Simulation summary

1. NbV2W9 [Immm]: GGA-PBEsol Debye temperature derived from elastic moduli 373.9 K
2. Ag1 Au9 Mg2 [P4/mmm, no. 123], lead at the magnesium position, 1 in every 4 substituted: r²SCAN lattice parameter a 4.177 Å, unit-cell edge length c 12.29 Å, ⟨d⟩ from the doped site to its 12 NNs 3.004 Å, relative change in volume per atom 3.135 %
3. TiPtAu [P4/nmm]: GGA-PBEsol enthalpy of formation -0.75 eV/atom
4. Br2 Cl1 I3 Pt2 [P1, no. 1]: r²SCAN enthalpy of formation -0.43 eV/atom